{"formula": "Rb2AgVTe4", "sg": "Fddd", "xc": "HSE06 hybrid DFT", "calculated Eg (direct) [eV]": 1.57, "calculated band gap with SOC [eV]": 1.32}
{"formula": "rhombohedral ordered GeTe0.75Se0.25", "sg": "No. 160", "xc": "HSE06 hybrid DFT", "calculated Eg (direct) [eV]": 0.48, "calculated band gap with SOC [eV]": 0.42}
{"formula": "orthorhombic SnCsAsTe", "sg": "No. 31", "xc": "HSE06 hybrid DFT", "calculated Eg (direct) [eV]": 0.88}
{"formula": "monoclinic FeCuGe2O6", "sg": "No. 15", "xc": "r2SCAN+U", "calculated Eg (direct) [eV]": 0.31}
{"formula": "rhombohedral cadmium phosphite", "sg": "No. 148", "xc": "HSE06 hybrid DFT", "calculated Eg (direct) [eV]": 5.58, "calculated band gap with SOC [eV]": 5.30}
{"formula": "Mg6B14O26(SO4)", "sg": "R3", "xc": "HSE06 hybrid DFT", "calculated Eg (direct) [eV]": 6.48}
{"formula": "HgOS", "sg": "Ama2", "xc": "HSE06 hybrid DFT", "calculated Eg (direct) [eV]": 3.00}
{"formula": "cubic WSc2N4", "sg": "No. 227", "xc": "HSE06 hybrid DFT", "calculated Eg (direct) [eV]": 2.00, "calculated band gap with SOC [eV]": 1.92}
{"formula": "BiGaO3", "sg": "P4mm", "xc": "HSE06 hybrid DFT", "calculated Eg (direct) [eV]": 3.80}
{"formula": "monoclinic strontium tellurite", "sg": "No. 14", "xc": "HSE06 hybrid DFT", "calculated Eg (direct) [eV]": 5.07}
{"formula": "orthorhombic sodium digermanate", "sg": "No. 61", "xc": "HSE06 hybrid DFT", "calculated Eg (direct) [eV]": 4.57, "calculated band gap with SOC [eV]": 4.57}
{"formula": "orthorhombic Ta2ZrO7", "sg": "No. 52", "xc": "HSE06 hybrid DFT", "calculated Eg (direct) [eV]": 4.52, "calculated band gap with SOC [eV]": 4.51}